Computed values

InGaZnO4 quenched into the amorphous state at 270 K ps⁻¹, In atom (bonded to 6 O at 2.13 to 2.35 Å), defect-free, quenched sample 5 by HSE06 on r²SCAN geometries (remark: such values missed their lab check, which had only other elements; a learned potential made the glass; the sign means little, as η is near 1) -> quadrupole coupling constant C_Q of ¹¹⁵In -99 MHz
clean TiN(100), O atom (bonded to C, and to Ti of the surface) of intact adsorbed tBuCOOH, coverage 0.86 per nm² by r²SCAN ΔSCF on r²SCAN+rVV10 geometries (remark: its lab check passed, but had no case like this; at best metastable, as a reacted form is lower; the hole is probably overscreened in this small cell) -> binding energy of the O 1s photoemission line (zero at the Fermi level, calibrated using one measured line) 531.33 eV
gaseous InEtCl, name: chloro(ethyl)indium by binary-encounter-Bethe (BEB) theory on Hartree-Fock orbitals with an ωB97M-V threshold (remark: not checked against measurements) -> peak electron-impact total ionization cross section (TICS) 13.0 Å², electron energy E_max at peak ionization cross section 71 eV
monoclinic ZrO2(010) between TiN(001) electrodes with 5.5 more O per nm², N atom (bonded to 5 Ti at 2.01 to 2.24 Å; in the electrode's outer plane) in a stack by PBEsol ΔSCF on r²SCAN geometries (remark: atoms' shifts narrowly missed their lab check; one small model of the interface) -> nitrogen 1s photoelectron binding energy Eb below the Fermi level, calibrated to one experimental reference line 396.67 eV, XPS binding-energy shift of N 1s referenced to the average line in the electrode's interior -0.73 eV, ΔEB(N 1s, initial state) relative to the electrode interior mean -0.70 eV, N 1s final-state shift (screening part only) relative to the electrode-interior mean -0.03 eV
chlorine loss from adsorbed TiCl2 (TiCl2* → TiCl* + Cl*) on the Si/Ti-terminated C54-TiSi2(131) slab with bulk axes a < b < c by RPBE//rev-vdW-DF2 (remark: the saddle has no imaginary mode on a rigid slab) -> barrier height from the adsorbed reactant to the transition state 1.19 eV
gas-phase reaction BF → B + F by ωB97M-V//PBE0-D3(BJ) (remark: not checked against measurements) -> ΔH_diss(298 K) of the bond 764.3 kJ mol⁻¹, reaction Gibbs free energy at 298 K and 1 bar 731 kJ mol⁻¹, reaction Gibbs free energy at 500 K and 1 bar 708 kJ mol⁻¹, reaction Gibbs free energy at 700 K and 1 bar 684 kJ mol⁻¹
WSi2 in I4/mmm, W migration by the vacancy mechanism, self-diffusion by PBEsol on r²SCAN geometries (remark: not checked against measurements; a structure wasn't relaxed in its final electronic state; activation energies built on it missed their lab check) -> migration energy in the (001) plane 7.01 eV, upper bound on the migration barrier for three-dimensional diffusion 9.98 eV
dissociation of adsorbed OH into H* and O* on Rh(111) at an O precoverage of 7.9 nm⁻², 1.01 nm² cell by harmonic transition-state theory on r²SCAN+rVV10//rev-vdW-DF2 (remark: the same calculation in rev-vdW-DF2 missed its lab check on clean surfaces' barriers; the layer rearranges into a higher form than its reference, and a lower one may exist; the search may have missed a lower arrangement of the layer; the slab's lower magnetic state isn't used) -> log10 of the forward rate coefficient in s⁻¹ at 200 °C -1.2, log10 of the forward rate coefficient in s⁻¹ at 300 °C 1.3, log10 of the forward rate coefficient in s⁻¹ at 400 °C 3.1, log10 of the reverse rate constant in s⁻¹ at 300 °C, per site at unit coverages 3.4
cleavage of the Ti–O bond by NH3 in water for the Ti(OH)3-OTi(OH)3 cluster model of TiO2, 3 further explicit waters, etchant at 1 mol/L, a path on which the metal first binds the new group by LC-ωPBE-D3(BJ)/SMD//B3LYP-D4 (remark: this method missed its lab check; the change with temperature is unreliable; the metal has fewer neighbors than in many solids, so may react far more easily than its film; the metal may hold too few waters; ωB97M-V's barriers on metals are below measured ones; forms with a further bridge, which can be much lower, were left out) -> log₁₀(k_TST/s⁻¹) per bond (80 °C, [etchant] = 1 M) 3.9
Al3Nb in I4/mmm, tungsten-on-aluminum substitution, the 4d Al site, D022 structure by PBEsol (remark: not checked against measurements) -> defect formation energy relative to the lowest-energy W site at the Al-rich limit where a native defect becomes spontaneous 4.17 eV, defect formation energy relative to the lowest-energy W site at the Nb-rich limit where a native defect becomes spontaneous 0.16 eV, ΔEf relative to the most stable W site (midpoint chemical potentials) 2.12 eV
Sn4As3 in R-3m, r2SCAN structure by HSE06 (remark: without dispersion, so weakly bound layers or chains may lie too far apart) -> mean Fermi velocity vF 10.1 ×10⁵ m/s
decomposition of adsorbed BH2OCH(CH2N(CH3)2)(CH3) to adsorbed BHOCH(CH2N(CH3)2)(CH3) and adsorbed H over Ni(111) by RPBE//rev-vdW-DF2 -> barrier height from the adsorbed reactant to the transition state 0.02 eV, transition-state level on the energy profile, with the gas-phase reactant as zero 0.02 eV
a single H adatom on bare GaN(10-10) by rev-vdW-DF2 (remark: the same calculation in r2SCAN+rVV10 missed its lab check on barriers) -> adatom migration barrier for hopping in the most favorable direction 2.066 eV, surface migration energy by the hopping mechanism, second easiest direction 2.267 eV
F_O defect in a-In-Ga-Zn-O with a cation ratio of In:Ga:Zn = 1:1:4, at an O site originally bonded to Zn at 1.87 Å, Zn at 1.92 Å, Zn at 1.93 Å, In at 2.24 Å by HSE06 (remark: a learned potential made the glass; not checked against measurements; one site in one model) -> charge-state transition level (+/−) under the CBM -0.51 eV
polar orthorhombic (Pca21) Hf0.5Zr0.5O2 with Mn on 9.38% of the cation sites and compensating vacancies on 4.69% of the O sites, stress-free, one quasi-random Zr15Hf14Mn3O61 cell by r²SCAN+rVV10 (remark: not checked against measurements) -> polycrystalline bulk modulus in the Hill approximation 198 GPa, G_VRH 86 GPa
clean Ru(0001), reaction MoO2Cl2 → MoOCl2* + O* at a full inhibitor layer of butylphosphonic acid (bound by BuPO3H2 → PC4H10O3* + ½ H2; 5.7 per nm²), 1.57 nm² cell by r²SCAN+rVV10 (remark: an inhibitor lifts off the surface, over an unknown barrier; includes a rearrangement of the surface; other bonds change too; the inhibitors move aside, over an unknown barrier; the reference layer relaxed to a lower form) -> Bader charge of the reacting Mo atom at the transition state 2.08 e, Bader charge of the reacting O atom at the transition state -0.96 e
gas-phase reaction Zr(MeCp)(OtBu)3 → Zr(MeCp)(OtBu)2 + OtBu by a collision-limit estimate on PBE0-D3(BJ) (remark: not checked against measurements) -> log10 of the upper-bound first-order rate constant (s⁻¹) in the high-pressure limit at 200 °C -28.0, log10 of the upper-bound first-order rate constant (s⁻¹) in the high-pressure limit at 300 °C -19.5, log10 of the upper-bound first-order rate constant (s⁻¹) in the high-pressure limit at 400 °C -13.6
Si(100)-(2×1), with one H on each dimer atom, after replacing 1.7 H per nm² by Br, reaction H(surface) + 1/2 Br2(g) → Br(surface) + 1/2 H2(g), 1.18 nm² cell by r²SCAN+rVV10 (remark: this method missed its lab check on metals) -> ΔEr averaged over coverage from 0 to this value -1.44 eV
the gas-phase dissociative electron attachment e⁻ + PtCl(CO) → PtCl⁻ + CO by PBE0-D3(BJ)//ωB97X-D3(BJ) (remark: not checked against measurements) -> thermochemical threshold at 0 K 0.67 eV
the gas-phase dissociative electron attachment e⁻ + RuCl3(NH2) → RuCl3⁻ + NH2 by CCSD(T)//ωB97X-D3(BJ) (remark: not checked against measurements; some of this molecule's thresholds have a large triples correction) -> thermochemical threshold at 0 K -1.28 eV
non-polar orthorhombic (Pbcn) HfO2, clamped to the polar phase's (001) plane at -2% biaxial strain, in its own lowest orientation by LDA (remark: not checked against measurements) -> relative energy with respect to the ferroelectric Pca2_1 film 86.8 meV per formula unit
TiO2/GeO2 superlattice (rutile phase, (001) stacking), 3 and 1 cation planes in turn, stress-free, space group Amm2, the ideal rutile cell's axes a ≤ b by r²SCAN+rVV10 (remark: not checked against measurements) -> a 4.540 Å, b-axis length 4.540 Å, length of lattice vector c 2.940 Å, unit-cell volume per formula unit (V/Z) 30.30 Å³, maximum absolute deviation of the lattice angles α, β, γ from 90° 0.3 °
gaseous SiClBrI, name: bromochloroiodosilyl radical by ωB97M-V//ωB97X-D3(BJ) -> hole-orbital RMS radius (vertical ionisation) 2.1 Å
P42/nmc tetragonal Hf0.25Zr0.75O2, Ca on 3.12% of cation sites, compensating O vacancies on 1.56% of O sites, stress-free, one quasi-random Zr24Hf7CaO63 cell by HSE06 (remark: not checked against measurements) -> shortest lattice parameter of the pseudocubic cell 5.082 Å, intermediate pseudocubic lattice parameter 5.082 Å, length of the longest pseudocubic cell edge 5.188 Å